Computed values

monoclinic gallium oxide, Be–Al complex (BeGa–AlGa), charge +1, spin 1, on the Ga site with 4 O at a mean 1.84 Å and the Ga site with 6 O at a mean 2.00 Å, about C1 symmetry, nucleus: O with 1 Be at 1.73 Å and 2 Ga at 1.93 to 2.13 Å, 2.67 Å from the atom with the most spin by r2SCAN on HSE06 geometries -> ¹⁷O NQCC -8.15 MHz, net spin within the atom's Voronoi cell 0.661 electrons
monoclinic hafnium oxide, Y–Sc complex (YHf–ScHf), charge -1, spin 1/2, about C1 symmetry, nucleus: O with 2 Hf at 2.02 to 2.04 Å and 1 Y at 2.29 Å, 2.7 Å from the atom with the most spin by r2SCAN on HSE06 geometries (remark: this charge is never the stable one) -> ¹⁷O NQCC 1.98 MHz, net spin within the atom's Voronoi cell 0.081 electrons
monoclinic zirconia, Ta–Ga complex (TaZr–GaZr), charge +1, spin 1/2, about C1 symmetry, nucleus: O with 1 Ga at 2.15 Å and 2 Zr at 2.27 to 2.30 Å, with the most spin by r2SCAN on HSE06 geometries (remark: a lower, rearranged state exists) -> ¹⁷O NQCC -12.8 MHz, net spin within the atom's Voronoi cell 0.803 electrons